Relaxed structures from a DFT study of C on Sb's site at the Ga core of the 90° Shockley partial in GaSb (F-43m)

They can include metastable forms and reference structures, such as a clean host or a free molecule. Learned potentials proposed many of the starting structures, and made any amorphous part.

The defect in the dipole's cell (CGa288Sb287), relaxed in r2SCAN:
576
Lattice="21.2393 -21.3152 0.0118 23.7565 21.3152 -0.032 0 0 17.3492" pbc="T T T"
Sb 16.984 -14.637 0.009
Ga 19.497 -13.752 0.01
Sb 11.884 -11.088 0.021
Sb 19.451 -11.089 0.009
Ga 21.963 -10.214 0.005
Sb 21.989 -7.552 0.008
Sb 29.426 -7.574 -0.004
Ga 24.498 -6.668 0.005
Ga 31.917 -6.712 0.015
Ga 9.303 -6.577 0.003
Ga 16.987 -6.646 0.001
Sb 31.965 -4.058 0.015
Sb 17.103 -3.984 -0.004
Sb 24.612 -4.004 0.005
Ga 4.158 -3.087 0.009
Ga 19.654 -3.111 0.002
Ga 27.12 -3.101 -0.004
Sb 19.998 -0.462 0
Ga 1.243 0.453 0.022
Ga 8.583 0.47 0.038
Sb 22.845 3.1 -0.001
Sb 38.359 3.066 0.006
Ga 17.954 4.048 -0.009
Ga 25.37 4.011 -0.003
Ga 40.859 4.018 -0.01
Sb 33.099 6.61 0.023
Sb 18.056 6.682 0.005
Sb 25.497 6.671 -0.002
Ga 35.631 7.53 -0.005
Ga 20.542 7.56 -0.002
Ga 28.02 7.555 0.001
Sb 13.12 10.178 -0.014
Sb 20.571 10.209 0.001
Sb 28.065 10.221 -0.003
Ga 15.604 11.04 0.027
Ga 23.058 11.11 -0.008
Ga 30.582 11.113 0.009
Sb 23.026 13.768 -0.012
Sb 30.561 13.787 -0.009
Ga 18.053 14.571 -0.015
Ga 25.519 14.664 -0.015
Sb 25.417 17.323 -0.023
Ga 20.403 18.183 -0.017
Sb 3.783 -0.436 0.081
Ga 33.076 3.914 0.071
Sb 15.582 13.679 0.067
Ga 34.464 -3.264 0.188
Ga 14.931 0.667 0.326
Sb 34.984 -0.683 0.695
Ga 12.63 0.661 1.307
Sb 37.624 -0.655 1.919
Sb 13.22 -3.841 1.991
Sb 11.857 3.147 2.032
Sb 28.2 -14.64 2.144
Sb 30.627 -11.103 2.148
Ga 13.172 -6.533 2.088
Ga 15.85 -3.041 2.14
Sb 31.101 -0.5 2.121
Ga 26.27 0.459 2.094
Ga 42.521 0.474 2.135
Ga 7.059 4.038 2.056
Ga 14.271 4.137 2.135
Ga 9.424 7.583 2.097
Sb 21.657 17.292 2.148
Ga 24.128 18.2 2.143
Sb 23.784 20.859 2.149
Sb 18.428 -18.187 2.167
Ga 20.934 -17.297 2.157
Sb 20.773 -14.646 2.171
Ga 15.668 -13.793 2.18
Ga 23.27 -13.769 2.164
Sb 15.657 -11.103 2.172
Sb 23.215 -11.113 2.166
Ga 33.126 -10.291 2.162
Ga 18.185 -10.21 2.182
Ga 25.716 -10.249 2.153
Ga 10.621 -10.143 2.188
Sb 33.113 -7.664 2.167
Sb 25.726 -7.586 2.163
Sb 18.216 -7.536 2.188
Sb 10.63 -7.44 2.169
Ga 20.746 -6.664 2.179
Ga 28.211 -6.684 2.163
Sb 5.461 -3.955 2.189
Sb 20.865 -3.999 2.186
Sb 28.302 -4.024 2.164
Ga 38.004 -3.271 2.168
Ga 30.795 -3.161 2.187
Ga 23.394 -3.106 2.173
Ga 7.97 -3.002 2.215
Sb 23.72 -0.451 2.153
Sb 16.395 -0.424 2.239
Ga 18.888 0.447 2.2
Ga 5.087 0.461 2.237
Sb 4.616 3.102 2.159
Sb 19.122 3.104 2.166
Sb 26.626 3.107 2.155
Ga 36.948 3.866 2.171
Ga 21.623 3.998 2.166
Ga 29.2 3.97 2.161
Sb 29.293 6.647 2.162
Sb 36.891 6.576 2.157
Sb 14.341 6.749 2.17
Sb 21.756 6.655 2.167
Ga 31.839 7.514 2.204
Ga 16.838 7.553 2.176
Ga 24.255 7.563 2.166
Sb 16.851 10.187 2.19
Sb 24.302 10.224 2.165
Sb 31.868 10.212 2.176
Ga 19.328 11.084 2.171
Ga 26.808 11.122 2.164
Sb 19.291 13.732 2.169
Sb 26.789 13.786 2.159
Ga 21.766 14.638 2.159
Ga 29.298 14.695 2.164
Ga 35.588 -6.817 2.276
Sb 34.294 3.012 2.293
Sb 35.561 -4.186 2.377
Sb 7.677 -0.341 2.38
Ga 33.547 0.445 2.611
Sb 12.65 -0.371 3.854
Ga 12.071 -2.968 4.221
Sb 41.234 -0.46 4.242
Ga 29.867 0.446 4.241
Ga 38.66 0.455 4.2
Ga 10.666 4.098 4.237
Sb 22.153 -18.202 4.349
Sb 24.494 -14.66 4.344
Sb 16.988 -14.649 4.342
Ga 19.505 -13.769 4.344
Ga 26.978 -13.792 4.34
Sb 19.461 -11.106 4.342
Sb 26.918 -11.144 4.338
Ga 29.395 -10.264 4.327
Ga 14.396 -10.151 4.327
Ga 21.974 -10.229 4.34
Sb 21.997 -7.568 4.339
Sb 29.382 -7.629 4.333
Sb 14.409 -7.456 4.298
Ga 31.881 -6.855 4.336
Ga 24.507 -6.692 4.337
Sb 31.88 -4.237 4.332
Sb 24.614 -4.026 4.333
Ga 4.122 -3.11 4.348
Ga 19.617 -3.086 4.348
Ga 27.112 -3.114 4.328
Sb 3.763 -0.453 4.343
Sb 27.377 -0.456 4.303
Ga 1.256 0.46 4.323
Sb 15.42 3.101 4.284
Sb 22.844 3.104 4.337
Sb 38.349 3.102 4.319
Sb 8.194 3.23 4.329
Ga 17.907 3.981 4.338
Ga 25.376 4.006 4.325
Ga 40.886 4.007 4.307
Sb 18.027 6.635 4.344
Sb 10.652 6.729 4.258
Sb 25.509 6.672 4.329
Ga 20.517 7.529 4.335
Ga 35.631 7.521 4.334
Ga 13.125 7.592 4.34
Ga 28.033 7.565 4.326
Sb 13.116 10.216 4.343
Sb 20.558 10.182 4.335
Sb 28.086 10.24 4.327
Ga 23.044 11.094 4.334
Ga 30.609 11.153 4.336
Sb 23.013 13.751 4.329
Sb 30.62 13.843 4.326
Ga 18.055 14.595 4.347
Ga 25.503 14.648 4.325
Sb 25.39 17.305 4.316
Ga 20.414 18.202 4.313
Ga 24.633 -17.305 4.352
Sb 11.88 -11.09 4.352
Ga 16.958 -6.604 4.351
Ga 9.387 -6.485 4.354
Sb 39.22 -4.071 4.361
Sb 17.042 -3.931 4.361
Sb 9.407 -3.775 4.353
Sb 19.973 -0.437 4.423
Ga 15.135 0.43 4.388
Ga 22.525 0.451 4.359
Sb 30.432 3.064 4.357
Sb 33.093 6.601 4.405
Ga 15.617 11.027 4.368
Sb 15.603 13.656 4.407
Ga 34.289 -3.291 4.543
Ga 33.057 3.903 4.465
Ga 8.779 0.665 4.659
Sb 33.798 -0.696 5.067
Ga 11.055 0.644 5.688
Sb 31.145 -0.673 6.262
Sb 37.666 -0.504 6.43
Ga 42.501 0.458 6.418
Sb 11.799 3.13 6.391
Sb 18.404 -18.199 6.523
Ga 20.917 -17.31 6.541
Sb 20.761 -14.655 6.524
Sb 28.198 -14.634 6.536
Ga 23.261 -13.78 6.526
Ga 15.715 -13.739 6.509
Sb 15.679 -11.067 6.492
Sb 23.203 -11.124 6.519
Sb 30.633 -11.117 6.494
Ga 25.705 -10.266 6.526
Ga 33.117 -10.261 6.526
Ga 10.622 -10.151 6.524
Ga 18.205 -10.198 6.506
Sb 25.708 -7.605 6.516
Sb 33.109 -7.633 6.532
Sb 10.629 -7.451 6.526
Sb 18.233 -7.534 6.501
Ga 20.759 -6.663 6.504
Ga 28.192 -6.719 6.504
Ga 13.169 -6.546 6.49
Sb 28.252 -4.074 6.505
Sb 5.434 -3.989 6.511
Sb 20.877 -4.003 6.501
Sb 13.213 -3.855 6.476
Ga 30.741 -3.276 6.481
Ga 37.962 -3.17 6.508
Ga 23.406 -3.111 6.499
Ga 7.931 -3.03 6.509
Sb 23.741 -0.459 6.515
Ga 26.249 0.476 6.493
Sb 4.615 3.115 6.522
Sb 19.09 3.093 6.523
Sb 26.607 3.121 6.502
Ga 14.281 3.998 6.471
Ga 21.608 3.983 6.506
Ga 29.161 4.007 6.495
Ga 37.052 3.994 6.521
Sb 14.32 6.648 6.49
Sb 21.747 6.645 6.505
Sb 29.278 6.673 6.505
Sb 36.957 6.664 6.499
Ga 16.806 7.519 6.514
Ga 24.252 7.546 6.498
Ga 9.437 7.557 6.457
Ga 31.817 7.552 6.54
Sb 16.839 10.162 6.535
Sb 24.298 10.208 6.5
Sb 31.859 10.235 6.514
Ga 19.322 11.055 6.504
Ga 26.804 11.102 6.497
Sb 19.299 13.702 6.501
Sb 26.777 13.765 6.492
Ga 21.764 14.644 6.496
Ga 29.283 14.665 6.49
Sb 21.661 17.304 6.487
Ga 24.134 18.212 6.488
Sb 23.807 20.874 6.462
Ga 35.595 -6.808 6.581
Sb 35.567 -4.176 6.649
Ga 15.805 -3.003 6.554
Sb 7.338 -0.418 6.599
Ga 18.653 0.449 6.584
Ga 4.857 0.457 6.55
Sb 34.528 3.067 6.632
Ga 7.071 4.048 6.6
Sb 16.047 -0.342 6.741
Ga 35.239 0.491 6.943
Sb 11.043 -0.413 8.2
Ga 30.132 0.452 8.543
Sb 14.445 -7.507 8.638
Ga 11.719 -2.994 8.551
Sb 27.545 -0.457 8.594
Sb 41.386 -0.467 8.621
Ga 38.904 0.436 8.55
Sb 30.471 3.095 8.635
Ga 10.671 4.055 8.592
Sb 10.634 6.692 8.632
Sb 22.204 -18.198 8.719
Sb 24.513 -14.662 8.7
Sb 16.984 -14.636 8.684
Ga 19.497 -13.752 8.69
Ga 27.008 -13.809 8.745
Sb 11.884 -11.088 8.692
Sb 19.451 -11.089 8.683
Sb 26.944 -11.144 8.703
Ga 14.409 -10.186 8.666
Ga 21.963 -10.214 8.684
Ga 29.413 -10.221 8.661
Sb 21.988 -7.552 8.681
Sb 29.426 -7.574 8.672
Ga 24.498 -6.668 8.676
Ga 31.917 -6.712 8.694
Ga 9.301 -6.587 8.698
Ga 16.985 -6.643 8.674
Sb 31.965 -4.059 8.692
Sb 39.207 -4.104 8.653
Sb 17.101 -3.981 8.669
Sb 24.611 -4.004 8.676
Sb 9.208 -3.914 8.712
Ga 4.157 -3.089 8.697
Ga 19.652 -3.11 8.675
Ga 27.119 -3.1 8.669
Sb 19.988 -0.46 8.681
Ga 22.507 0.45 8.66
Ga 1.238 0.453 8.707
Ga 8.577 0.457 8.749
Sb 22.842 3.099 8.673
Sb 38.359 3.066 8.676
Sb 15.449 3.238 8.711
Ga 33.076 3.915 8.741
Ga 25.368 4.01 8.671
Ga 40.859 4.019 8.662
Ga 17.939 4.05 8.693
Sb 33.099 6.611 8.696
Sb 18.052 6.682 8.686
Sb 25.496 6.669 8.673
Ga 13.114 7.539 8.656
Ga 35.632 7.53 8.666
Ga 20.538 7.559 8.676
Ga 28.019 7.553 8.676
Sb 13.119 10.169 8.663
Sb 20.569 10.208 8.679
Sb 28.064 10.219 8.673
Ga 15.602 11.036 8.702
Ga 23.056 11.109 8.669
Ga 30.581 11.11 8.687
Sb 15.581 13.675 8.743
Sb 23.024 13.766 8.665
Sb 30.558 13.782 8.67
Ga 18.052 14.569 8.66
Ga 25.517 14.663 8.663
Sb 25.416 17.321 8.657
Ga 20.402 18.182 8.656
Ga 24.713 -17.311 8.755
Sb 3.774 -0.437 8.77
Sb 8.246 3.121 8.825
Ga 34.464 -3.264 8.863
Ga 14.9 0.672 9.017
Sb 34.985 -0.683 9.368
Ga 12.602 0.693 10.014
Sb 37.625 -0.657 10.592
Sb 13.226 -3.846 10.682
Sb 18.402 -18.193 10.849
Sb 15.655 -11.103 10.844
Sb 23.209 -11.109 10.847
Sb 30.624 -11.106 10.824
Ga 33.121 -10.3 10.839
Ga 25.702 -10.22 10.848
Sb 33.113 -7.672 10.843
Sb 25.719 -7.565 10.843
Ga 28.21 -6.678 10.837
Ga 13.176 -6.536 10.77
Sb 28.302 -4.02 10.837
Ga 38.003 -3.274 10.842
Ga 23.393 -3.102 10.842
Ga 15.852 -3.041 10.817
Sb 31.101 -0.498 10.795
Sb 23.721 -0.449 10.824
Ga 26.272 0.459 10.767
Ga 42.513 0.47 10.81
Sb 11.745 3.135 10.799
Sb 19.127 3.1 10.849
Sb 26.63 3.107 10.826
Ga 36.942 3.865 10.84
Ga 21.628 3.996 10.843
Ga 29.203 3.971 10.834
Sb 29.294 6.647 10.837
Sb 36.889 6.575 10.829
Sb 21.758 6.654 10.843
Ga 9.397 7.583 10.794
Ga 24.257 7.565 10.841
Sb 24.307 10.227 10.84
Ga 19.319 11.077 10.848
Ga 26.813 11.13 10.839
Sb 19.286 13.726 10.845
Sb 26.799 13.797 10.835
Ga 21.761 14.633 10.836
Ga 29.31 14.715 10.84
Sb 21.651 17.287 10.823
Ga 24.121 18.195 10.821
Sb 23.775 20.853 10.827
Ga 20.896 -17.296 10.855
Sb 28.238 -14.778 10.899
Sb 20.765 -14.643 10.854
Ga 15.664 -13.792 10.853
Ga 23.264 -13.766 10.862
Ga 10.625 -10.152 10.865
Ga 18.182 -10.209 10.854
Sb 10.637 -7.453 10.851
Sb 18.215 -7.535 10.859
Ga 20.744 -6.662 10.852
Sb 20.865 -3.998 10.857
Sb 5.478 -3.928 10.875
Ga 30.796 -3.158 10.862
Ga 7.982 -2.93 10.94
Sb 16.367 -0.421 10.928
Ga 18.868 0.445 10.88
Ga 5.08 0.473 10.918
Sb 4.754 3.126 10.931
Ga 14.181 4.118 10.858
Sb 14.326 6.73 10.851
Ga 16.823 7.542 10.856
Ga 31.84 7.513 10.879
Sb 16.841 10.177 10.867
Sb 31.869 10.21 10.852
Ga 35.585 -6.821 10.951
Sb 34.291 3.012 10.965
Sb 35.559 -4.189 11.051
Sb 7.679 -0.245 11.121
Ga 33.548 0.446 11.284
Ga 7.323 3.847 11.328
Sb 12.591 -0.35 12.547
Ga 12.073 -2.954 12.904
Sb 41.227 -0.467 12.917
Ga 29.868 0.448 12.916
Ga 38.654 0.453 12.874
Sb 10.589 6.635 12.926
Sb 22.134 -18.207 13.024
Ga 24.615 -17.328 13.029
Sb 24.51 -14.67 13.019
Sb 16.977 -14.649 13.016
Ga 19.492 -13.763 13.018
Ga 27.001 -13.782 13.006
Sb 11.883 -11.098 13.028
Sb 19.454 -11.102 13.016
Sb 26.912 -11.137 13.011
Ga 29.388 -10.257 12.997
Ga 14.398 -10.155 13.003
Ga 21.964 -10.221 13.014
Sb 21.993 -7.561 13.013
Sb 29.381 -7.623 13.006
Sb 14.414 -7.461 12.976
Ga 31.88 -6.854 13.009
Ga 24.497 -6.67 13.011
Ga 16.962 -6.608 13.026
Ga 9.391 -6.491 13.029
Sb 31.88 -4.236 13.006
Sb 39.212 -4.082 13.036
Sb 24.61 -4.01 13.007
Sb 17.047 -3.936 13.034
Sb 9.427 -3.78 13.031
Ga 4.114 -3.102 13.024
Ga 19.62 -3.089 13.022
Ga 27.112 -3.111 13.003
Sb 3.754 -0.452 13.018
Sb 27.379 -0.454 12.977
Ga 22.528 0.45 13.031
Ga 1.25 0.457 12.997
Sb 15.411 3.099 12.965
Sb 22.857 3.102 13.008
Sb 30.433 3.065 13.031
Sb 38.329 3.099 12.993
C 8.274 3.261 13.029
Ga 10.186 3.975 12.959
Ga 17.901 3.978 13.012
Ga 25.385 4.007 12.998
Ga 40.857 4.006 12.981
Sb 18.027 6.632 13.019
Sb 25.512 6.673 13.003
Ga 13.068 7.525 13.012
Ga 20.516 7.526 13.009
Ga 35.632 7.515 13.009
Ga 28.036 7.568 13.001
Sb 13.086 10.166 13.017
Sb 20.558 10.18 13.009
Sb 28.089 10.243 13.001
Ga 15.588 10.999 13.042
Ga 23.044 11.093 13.008
Ga 30.611 11.157 13.011
Sb 23.013 13.75 13.004
Sb 30.624 13.848 13.001
Ga 18.042 14.581 13.022
Ga 25.504 14.648 12.999
Sb 25.387 17.302 12.991
Ga 20.405 18.194 12.987
Sb 19.976 -0.441 13.093
Ga 15.089 0.433 13.075
Ga 33.057 3.902 13.14
Sb 33.093 6.599 13.08
Sb 15.59 13.634 13.081
Ga 34.289 -3.29 13.217
Ga 8.67 1.243 13.285
Sb 33.8 -0.695 13.74
Ga 10.948 0.77 14.294
Ga 7.316 3.891 14.709
Sb 31.147 -0.671 14.937
Sb 11.74 3.219 15.008
Sb 28.232 -14.751 15.128
Sb 13.218 -3.854 15.15
Ga 7.945 -2.939 15.134
Sb 37.666 -0.505 15.107
Ga 42.494 0.454 15.091
Sb 4.746 3.128 15.105
Ga 14.242 4.031 15.114
Ga 9.414 7.569 15.097
Sb 23.801 20.869 15.134
Sb 18.374 -18.205 15.189
Ga 20.876 -17.311 15.192
Sb 20.753 -14.654 15.189
Ga 23.254 -13.778 15.176
Ga 15.711 -13.741 15.185
Sb 15.679 -11.069 15.169
Sb 23.198 -11.12 15.186
Sb 30.628 -11.111 15.162
Ga 33.113 -10.265 15.194
Ga 10.625 -10.157 15.197
Ga 18.202 -10.197 15.182
Ga 25.691 -10.238 15.178
Sb 25.702 -7.585 15.183
Sb 33.108 -7.636 15.203
Sb 10.636 -7.459 15.196
Sb 18.233 -7.534 15.177
Ga 20.758 -6.661 15.181
Ga 28.191 -6.716 15.177
Ga 13.172 -6.546 15.165
Sb 28.252 -4.071 15.179
Sb 5.457 -3.952 15.176
Sb 20.879 -4.003 15.177
Ga 30.741 -3.274 15.155
Ga 37.961 -3.172 15.183
Ga 23.406 -3.108 15.178
Ga 15.811 -3.01 15.227
Sb 23.745 -0.457 15.189
Sb 7.378 -0.298 15.17
Ga 4.866 0.468 15.213
Ga 26.252 0.477 15.168
Sb 19.11 3.088 15.183
Sb 26.611 3.122 15.178
Ga 21.623 3.984 15.174
Ga 29.164 4.008 15.171
Ga 37.047 3.993 15.201
Sb 21.753 6.647 15.178
Sb 14.324 6.668 15.162
Sb 29.28 6.674 15.179
Sb 36.955 6.662 15.177
Ga 16.811 7.528 15.186
Ga 24.257 7.551 15.172
Ga 31.818 7.552 15.215
Sb 16.838 10.167 15.207
Sb 24.305 10.215 15.173
Sb 31.861 10.235 15.188
Ga 19.322 11.057 15.177
Ga 26.812 11.113 15.171
Sb 19.298 13.703 15.174
Sb 26.79 13.78 15.165
Ga 21.763 14.644 15.169
Ga 29.298 14.694 15.164
Sb 21.657 17.302 15.161
Ga 24.13 18.209 15.159
Ga 35.593 -6.81 15.254
Sb 35.566 -4.177 15.323
Ga 18.66 0.447 15.252
Sb 34.524 3.065 15.31
Sb 16.055 -0.35 15.404
Ga 35.238 0.49 15.619
Sb 11.043 -0.371 16.81
Ga 11.714 -2.96 17.205
Ga 38.904 0.436 17.227
Ga 30.131 0.451 17.219
Sb 8.247 3.126 17.184
Ga 10.671 4.081 17.245
Sb 22.199 -18.2 17.33
Ga 24.707 -17.315 17.296
Sb 24.511 -14.665 17.341
Ga 27.003 -13.807 17.293
Sb 26.943 -11.143 17.324
Ga 14.41 -10.188 17.343
Ga 29.413 -10.222 17.329
Sb 14.446 -7.509 17.313
Sb 39.207 -4.102 17.329
Sb 9.208 -3.902 17.335
Sb 27.545 -0.457 17.271
Sb 41.387 -0.467 17.299
Ga 22.514 0.45 17.334
Sb 30.47 3.095 17.312
Sb 15.467 3.233 17.327
Sb 10.633 6.713 17.276
Ga 13.117 7.549 17.328
